Computed values

Q: What does DFT (r2SCAN) give for NaNb6Se8 in P-3?
A: The calculated band gap is 0.0 eV.

Task: estimate the DFT (r2SCAN) result for trigonal dititanium carbide in R-3m, no. 166.
Answer: volume 13 Å³ per atom

Task: estimate the DD-r2SCANH with spin-orbit coupling result for tetragonal Br5InSn2 in I4/mcm, no. 140.
Answer: calculated band gap 3.4 eV

Task: estimate the r2SCAN+rVV10 result for tetragonal ordered Cd0.8Zn0.2Te in I-4, no. 82.
Answer: energy of formation -0.5 eV per atom

Q: What does DFT (r2SCAN) give for the (210) surface of CoIrBe2 in Fm-3m?
A: The work function is 4.6 eV.

Q: What does DFT (r2SCAN) give for Nd2Ga2Se in R-3m (remark: 4f levels left out)?
A: The calculated band gap is 0.0 eV.

Q: What does DFT (r2SCAN) give for tetragonal Ag2BiPd5 in I4/mmm, no. 139?
A: The net moment is 0.0 μB per atom.

Task: estimate the r2SCAN+rVV10 result for rhombohedral B6Ba6O18SrZr in R-3, no. 148.
Answer: volume 14 Å³ per atom

Q: What does r2SCAN+rVV10 give for Nb3WSe8 in Cm (remark: the magnetic order is undecided)?
A: The largest atomic moment is 0.47 μB, the magnetisation is 0.04 T, the size of the spin polarisation at Fermi level is 90 % and the lead of parallel spins over the best other order is 0.0 meV per magnetic atom.

Task: estimate the r2SCAN+rVV10 result for tetragonal AuIn2Mg4 in I4/mmm, no. 139.
Answer: bulk modulus 53 GPa

Q: What does GW (G0W0@r2SCAN) give for triclinic BBeLiO3 in P-1, no. 2?
A: The calculated band gap is 9.9 eV.

Task: estimate the DFT (r2SCAN) result for tetragonal silica (SiO2) in I-42d, no. 122.
Answer: calculated band gap 6.6 eV
Experimentally, SiO2 (phase not stated) has a band gap of 9.0 eV (indirect).

Q: What does DFT (r2SCAN) give for Mg2AgIn in P4/mmm?
A: The density is 5.56 g/cm³, the energy above competing phases is 16 meV/atom, the cohesive energy is 2.33 eV/atom and the states at Fermi level is 0.31 per eV per atom.

Task: estimate the DFT (r2SCAN) result for the (631) surface of Fe8Co in I4/mmm.
Answer: work function 4.1 eV

Q: What does DFT (r2SCAN) give for rhombohedral NiO56Si8V15 in R3, no. 146?
A: The volume is 14 Å³ per atom.

Task: estimate the DFT (r2SCAN) result for orthorhombic B8Mn3Mo3 in Pmm2, no. 25.
Answer: shear modulus 160 GPa and Young's modulus 390 GPa

Task: estimate the DFT (r2SCAN) result for tetragonal In3Rh in P4_2/mnm, no. 136.
Answer: net moment 0.0 μB per atom

Q: What does DFT (r2SCAN) give for cubic CPd32 in Pm-3m, no. 221 (non-spin-polarized)?
A: The volume is 15 Å³ per atom.

Q: What does DFT (PBEsol) give for cubic NbSnTi2 in Fm-3m, no. 225?
A: The bulk modulus is 146 GPa.

Task: estimate the DFT (r2SCAN) result for a C interstitial defect in orthorhombic Ag3GaMg2 in Cmmm, no. 65.
Answer: volume that one added C atom takes up 10.2 Å³ and change of the cell's net moment with one C atom added 0.00 μB

Q: What does DFT (r2SCAN) give for cubic Ni7Si16V in Fm-3m, no. 225?
A: The net moment is 0.0 μB per atom.

Q: What does DFT (r2SCAN) give for cubic MnRu16Si15 in Fm-3m, no. 225?
A: The density is 8.75 g/cm³, the energy above competing phases is 7 meV/atom, the cohesive energy is 6.08 eV/atom and the states at Fermi level is 0.17 per eV per atom.

Q: What does hybrid DFT (HSE06) give for tetragonal F6HgMg2 in P4_2/mnm, no. 136?
A: The calculated least direct gap is 5.31 eV and the calculated band gap with spin-orbit coupling is 4.70 eV.

Task: estimate the r2SCAN+rVV10 result for K2NiF4-type potassium tetrafluorozincate.
Answer: density 3.47 g/cm³, energy above competing phases -3 meV/atom and cohesive energy 3.92 eV/atom

Task: estimate the DFT (r2SCAN) result for a Cl interstitial defect in monoclinic Al19Co6 in C2/m, no. 12 (remark: with one Al atom pushed out of its site, with the framework broken).
Answer: binding energy of one added Cl atom -0.39 eV

Q: What does HSEsol give for tetragonal Ag4CaIn4Te16Zn7 in I-4, no. 82 (non-spin-polarized)?
A: The calculated band gap is 1.5 eV.

Task: estimate the DFT (r2SCAN) result for LuMn2Ge2 in I4/mmm.
Answer: energy of the cheapest swap of two unlike atoms 2.25 eV

Q: What does DFT (r2SCAN) give for the (110) surface of FeCo2B in Pnma?
A: The adsorption energy of O by r2SCAN is -1.123 eV.

Task: estimate the r2SCAN+rVV10 result for trigonal ordered MgTe0.8Se0.2 in P3m1, no. 156.
Answer: shear modulus 13 GPa and Young's modulus 36 GPa

Q: What does r2SCAN+rVV10 give for tetragonal SbScZr2(112) surface in P4_2/mmc, no. 131?
A: The work function is 3.5 eV.

Q: What does DFT (r2SCAN) give for CsCl-type MgY?
A: The density is 3.39 g/cm³, the energy above competing phases is -25 meV/atom, the cohesive energy is 3.04 eV/atom and the states at Fermi level is 1.18 per eV per atom.

Task: estimate the DFT (r2SCAN) result for the (112) surface of MgZrPt6 in P4/mmm.
Answer: work function 5.0 eV